{"formula": "BaIr4Si4", "sg": "I4/m", "case": "Al substituting for Si, 1 in 12", "xc": "PBEsol", "average DOS within approximately ±0.4 eV of the Fermi level [states/eV per atom]": 0.288}
{"formula": "Ba4SrCa3", "sg": "P4/mmm, tetragonal", "case": "substitutional Na on the Sr site (NaSr), 1 in 4", "xc": "r2SCAN+SOC", "average DOS within approximately ±0.4 eV of the Fermi level [states/eV per atom]": 1.502}
{"formula": "ThCr2Si2-type BaRu2As2 (101) surface", "sg": "I4/mmm, tetragonal", "case": "7.8 Å film", "xc": "r²SCAN", "average nearest-neighbor distance ⟨dNN⟩ [angstrom]": 2.604, "separation of the film's two opposite outermost atomic planes [angstrom]": 6.686, "shortest nearest-neighbor distance [angstrom]": 2.373}
{"formula": "Sr2HgGe", "sg": "Fm-3m", "case": "(110) surface, 5.5 Å film", "xc": "PBEsol", "surface formation energy [J m-2]": 0.6}